DFT results

The reaction [C4H9S]* + Hf(OiPr)4 → OiPr* + [C4H9S]Hf(OiPr)3 (Hf(OiPr)4 = tetraisopropoxohafnium) at a full inhibitor layer of butanethiol (bound by BuSH → C4H9S* + ½ H2; 5.7 per nm²), less one molecule per cell, on bare Ru(0001) surface (1.57 nm² supercell, gas pressure 10 Pa) was studied in transition-state theory on r2SCAN+rVV10 (remark: not checked against measurements; a structure isn't fully relaxed; from a constrained structure, not a true saddle; the final products' energy is unknown; with estimated vibrations), where its log10(net TOF / s⁻¹) at 150 °C, without competing reactions equals -54.0, its log10(net TOF / s⁻¹) at 250 °C, without competing reactions equals -44.6 and its log10(net TOF / s⁻¹) at 350 °C, without competing reactions equals -38.2.
An In atom (neighbours O at 2.06, 2.07, 2.13, 2.18 and 2.21 Å; nearest metal Ga at 3.08 Å; 4.65 Å from the defect) at an O vacancy (charge +1; the missing O was bonded to 1 In and 3 Ga; nearest metals Ga at 1.8 Å, Ga at 2.1 Å, Ga at 2.5 Å, In at 2.5 Å and Ga at 3.2 Å) in amorphous In-Ga-Zn-O (In:Ga:Zn = 1:4:1) was studied in HSE06 on r2SCAN geometries (remark: not checked against measurements; a learned potential made the glass; this method's Ga and In couplings were 30 to 70% too small in two measured radicals; the isotropic part lacks core polarization; this form is never the stable one in HSE06), where its ¹¹⁵In isotropic hyperfine coupling constant equals 91.0 MHz, its smallest-magnitude eigenvalue of the In-115 hyperfine matrix equals 89.0 MHz, its intermediate-magnitude principal value of the ¹¹⁵In hyperfine tensor equals 90.0 MHz and its ¹¹⁵In HFCC (largest-magnitude principal component) equals 93.0 MHz.
Within PBEsol ΔSCF on r2SCAN+rVV10 geometries, a surface O atom (bonded to Si; accepting an H bond from N, accepting an H bond from O; 0.4 Å below the adsorbate-free surface's top heavy atom) beside reacted trimethyl(pyrrolidino)silane (turned into C7H18NSi (with H from the slab, with no bond to the surface)) on a-SiO₂ (4.1 OH/nm²) (adsorbed at an areal density of 0.69/nm²) (remark: its lab check passed, but had no case like this; one small patch, and a learned potential made the glass; the surface is metastable, as it has a lower form; other products may be lower) is found to have an O 1s binding energy (referenced to the vacuum level of the adsorbate-free surface, calibrated to one measured line) of 535.88 eV and an O 1s binding energy shift relative to the substrate peak of -2.28 eV.
Within r2SCAN on r2SCAN+rVV10 geometries, an O atom (in H3O4Ru; bonded to H and Ru, and to Si of the surface; O-Ru 2.14 Å, O-surface Si 1.76 Å; one of 2 alike) of reacted RuO4 (split into ORu (on C and Si) and 3 × OH (with H from the slab, on Si)) on 4H-SiC(0001) surface with each topmost Si atom capped by one H atom (adsorbed at an areal density of 1.02/nm²) (remark: other products may be lower) is found to have a ground-state QTAIM charge of O of -1.40 e, a Bader charge of O with the core hole (hole charge included) of -0.89 e, a gain in QTAIM electron population of the adsorbate due to the core hole (exaggerates the charge transfer) of 0.24 and a range of initial-state O 1s core-level shifts among like atoms (max − min) of 0.24 eV.
Within HSE06, As at a substitutional site (As_C) in C [No. 227] (charge 0, spin 1/2, about C3v symmetry, nucleus: C with 4 C at 1.54 to 1.56 Å, 2.96 Å from the atom with the most spin, mean of 3 alike) (remark: the cell is far too small for this state) is found to have a ¹³C isotropic hyperfine parameter a_iso of 45.1 MHz, an axial component b of the carbon-13 hyperfine tensor (A∥ = a + 2b) of 0.85 MHz, a Voronoi spin population of the atom of 0.013 electrons, a s-projected spin magnetization within the atom's PAW sphere of 0.006 electrons and a p contribution to the site's PAW-sphere spin magnetisation of 0.003 electrons.
Within HSE06 ΔSCF on r2SCAN+rVV10 geometries, a C atom (bonded to 3 H and C) of gaseous 1-ethylcyclopentadiene (EtCpH) (isolated gas-phase molecule) is found to have a C 1s binding energy (referenced to the vacuum level, calibrated to one measured line) of 290.52 eV and a ΔE_B(C 1s) relative to C bound to 4 H in CH₄(g) of -0.32 eV.
Within r2SCAN+rVV10, the band of the wag of NH2 bonded to two Si (one mode per cell) at the reacting site after the step N-H* + MoF6 → N-MoF5* + HF on (0001) face of beta-Si₃N₄ carrying 6.0 NH₂ sites and 6.0 NH sites per nm² (1.5 nm² surface cell) (remark: not checked against measurements; the product may have lower forms) is found to have an infrared intensity I_⊥ (per cell, field perpendicular to the surface plane) of 13 km/mol.
Within r²SCAN, cleavage through a sheet of Ga on Al sites in the (10-10) plane of AlN [P63mc] (wurtzite structure, 1.62 Ga per nm² or 1 per 4 primitive cells of the plane, neutral cell, cut between atomic planes 1.79 Å apart, with Al and N outermost on both sides, with Ga on the relaxed surface after cleaving) is found to have a partial charge on gallium from Bader analysis of 1.51 e, a d_min(Ga-N) of 1.81 Å and a height of gallium relative to the outermost substrate atom of -0.18 Å.
An O atom (bonded to 1 H at 0.96 Å and 1 Si at 1.61 Å with an angle of 121°; 5.3 Å into the amorphous SiO2 from the interface) in a stack of SiO₂/Si₀.₅Ge₀.₅(001) strained to Si was studied in r2SCAN ΔSCF on HSE06 geometries (remark: atoms' shifts narrowly missed their lab check; one small model of the interface; the alloy is an ordered stand-in), where its O 1s core-level shift with respect to the mean binding energy in the a-SiO₂ interior equals -0.18 eV.
The reaction HfI4 → HfI3* + I* on a-HfO₂ (6.7 OH/nm²) (surface cell area 1.19 nm²) was studied in r2SCAN+rVV10 (remark: one patch of a glass that a learned potential made), where its d_TS(Hf–O) of the bond formed in the reaction equals 2.03 Å, its d_TS(I–Hf) of the bond formed in the reaction equals 3.23 Å, its d_TS(Hf–I) of the bond cleaved in the reaction equals 4.05 Å and its TS imaginary frequency (lower bound) equals 36 cm⁻¹.
the reaction Ni(iPr-dad)* + O* → Ni(CH3CH(CH3)NCHCHNC(CH3)CH3)* + OH* on Ni(111) (iPr-dad: 1,4-diisopropyl-1,4-diazabutadiene) was studied in r2SCAN+rVV10//rev-vdW-DF2 (remark: this method puts whole depositions too far uphill), where its energy of reaction with all species adsorbed separately equals -0.15 eV.
Within PBEsol, wz-AlN:Zn,Si with 16.7% Zn and 16.7% Si as percentages of all cation sites ((0001) growth plane, +1% biaxial strain, disorder represented by a single quasi-random Al₃₂Zn₈Si₈N₄₈ supercell) (remark: not checked against measurements) is found to have a longitudinal acoustic velocity along c (open circuit) of 9.82 km/s.
A substitutional Y impurity at the Sn site (Y_Sn) in rutile SnO₂ (lowest-energy configuration for each charge state) was studied in r²SCAN (remark: not checked against measurements), where its lowest principal value of the defect elastic dipole, q = -1, Fermi energy at the valence-band maximum (expansion positive) equals 8.7 eV, its P_2 (principal elastic dipole components ordered P_1 ≤ P_2 ≤ P_3, positive = expansive), q = -1, E_F = E_VBM equals 15.8 eV and its largest principal value of the elastic dipole tensor in charge state -1 with the Fermi level at the VBM (positive for lattice expansion) equals 16.1 eV.
Within LAK on r2SCAN geometries, an O atom (of a hydroxyl; neighbours Zn at 2.09 Å (which has 4 O), In at 2.24 Å (6 O), In at 2.26 Å (6 O); H at 0.976 Å; 0.98 Å from the defect) at interstitial H (charge -1; as a hydroxyl; nearest metals Zn at 2.2 Å, Zn at 2.3 Å, In at 2.5 Å, In at 2.6 Å and In at 2.6 Å) in amorphous indium zinc oxide with an atomic In:Zn ratio of 1:3 (remark: such values missed their lab check; a learned potential made the glass; it may ionize in a larger cell; metals trap two of the electrons, and in HSE06 such forms are almost never as stable as charge +1; includes a lasting rearrangement of the glass) is found to have a ¹⁷O quadrupole coupling constant (C_Q) of -6.37 MHz and an electric field gradient asymmetry parameter of 0.15.
Within ωB97X-D3(BJ), the transition state of the gas-phase reaction C6H5NH2 + Si(OH)3(Si(OH)3) → SiH(OH)3 + Si(OH)3(NHC6H5) (singlet path; second reactant: a molecular model of an oxygen vacancy, which is an Si-Si bond; surface modeled: silica) is found to have an imaginary frequency magnitude of 171 cm⁻¹ and an overall charge on the first reactant's atoms by Hirshfeld (stockholder) partitioning of 0.37 e.
Within rev-vdW-DF2, the reaction cyclo[CH(SiCl2)CHCHCHCH]* → cyclo[CH(SiCl)CHCHCHCH]* + Cl* on Si-terminated NbSi2(10-12) (remark: not checked against measurements) is found to have an energy of reaction with all species adsorbed separately of -0.30 eV.
Within HSE06-D3(BJ)//r2SCAN+rVV10, the reaction BH3(g) → BH2* + H* (dissociative adsorption) at the two atoms of the upper terrace's last dimer (bare Si and bare Si) on clean Si(001)-2×1 with rebonded SB steps (4.73 nm² cell) (remark: r2SCAN+rVV10 missed its lab check on barriers; the steps were kept buckled, though a level form with spins is lower in some methods) is found to have an activation energy with respect to the adsorbed reactant of 0.10 eV, a transition-state energy relative to the separated reactants of -2.02 eV and a ΔE‡_rev of 0.01 eV.
Within PBEsol, antipolar orthorhombic (Pbca) ZrO2 with Al on 18.8% of the cation sites and compensating vacancies on 4.69% of the O sites (stress-free, one quasi-random Zr26Al6O61 cell) (remark: not checked against measurements; the polar phase is strongly distorted) is found to have an energy above the polar orthorhombic phase (Pca2_1) of -9.1 meV per formula unit.
An O vacancy (charge +1) in non-crystalline InGaZnO₄ formed by cooling at 270 kelvin per picosecond was studied in r²SCAN (remark: not checked against measurements; a learned potential made the glass; such forms are almost never the stable ones; some sites may ionize in a larger cell; some sites aren't minima in HSE06; some sites ionize in HSE06), where its standard deviation of the full EPR spectrum due to In, Ga and H hyperfine coupling, averaged over 26 sites equals 191.0 mT, its lowest root-mean-square width of the overall ESR hyperfine envelope from In, Ga and H nuclei among 26 sites equals 11.6 mT, its largest overall EPR linewidth (standard deviation) from In, Ga and H hyperfine interactions across 26 sites equals 524.8 mT and its site-to-site variability (1σ) of the overall EPR envelope width, taken as a standard deviation, from In, Ga and H hyperfine structure (26 sites) equals 148.7 mT.
Within harmonic transition-state theory on r2SCAN+rVV10//rev-vdW-DF2, CH₂CHC_ads → CH₂CC_ads + H_ads on aluminum-terminated Al₃Ti(110) (remark: the same calculation in rev-vdW-DF2 missed its lab check on barriers) is found to have a log10 of the forward rate constant in s⁻¹ at 200 °C of 2.3, a log10 of the forward rate constant in s⁻¹ at 300 °C of 4.3, a log10 of the forward rate constant in s⁻¹ at 400 °C of 5.7 and a log10 of the reverse rate constant in s⁻¹ at 300 °C, per site at unit coverages of 7.1.
the aqueous conversion of [Ge(C2O4)(OH)3(H2O)]⁻ (distorted octahedral, singlet, ligand bound by 2 carboxyl O) to [Ge(C2O4)(OH)3]⁻ (trigonal bipyramidal, singlet, ligand bound by 2 carboxyl O) (balanced by liquid water; ligand, in any protonation state: oxalate) was studied in PBE0-D3(BJ)/SMD//B3LYP-D4 with no outer waters (remark: not checked against measurements), where its standard Gibbs energy change at 25 °C equals -18.2 kJ mol⁻¹.
Within r2SCAN+rVV10, MoF₆/(2×1)-O/Mo(110) with half a monolayer of threefold-site O (coverage 0.89 per nm², reacted: split into MoF4 (on Mo and O) and 2 × F (on Mo), 2 Mo-F bonds opened) (remark: not checked against measurements; other products may be lower) is found to have a reactive chemisorption energy, gas-phase reference (negative = exothermic) of -3.07 eV.
Within r²SCAN, HfO₂, orthorhombic Pbca, antipolar, V_O site fraction 4.69%, uncompensated (supercell of Hf₃₂O₆₁, σ_ij = 0 for all components) (remark: not checked against measurements) is found to have a min(a_pc, b_pc, c_pc) of 5.002 Å, an intermediate-length cell edge in the pseudocubic setting of 5.034 Å and a longest cell edge in the pseudocubic setting of 5.233 Å.
Within rev-vdW-DF2//r2SCAN+rVV10, the reaction H(g) → H(surface) on initially clean Cu(110) after adsorption of 11.2 H atoms per nm² (0.72 nm² supercell) (remark: r2SCAN+rVV10 missed its lab check) is found to have a mean energy change of the reaction on going from zero to this coverage of -2.60 eV.